{"compound": "monoclinic ZnHg3Te4", "space_group": "Pc, monoclinic", "method": "r2SCAN meta-GGA", "formation energy [eV per atom]": -0.28}
{"compound": "MgGa6Al", "space_group": "P4/mmm", "method": "OFR2", "remark": "doubtful: it includes the strain energy of another functional's geometry", "formation energy [eV per atom]": 0.04}
{"compound": "tetragonal SnAl2BaO6", "space_group": "P4/mmm, tetragonal", "method": "r2SCAN meta-GGA", "formation energy [eV per atom]": -2.50}
{"compound": "Pb2TiSnO6", "space_group": "Fm-3m", "method": "DFT (PBEsol)", "formation energy [eV per atom]": -1.89}